## SnSb2Se2Te2 in R3m, rhombohedral
rVV10 results
volume per atom: 31.4 Å³/atom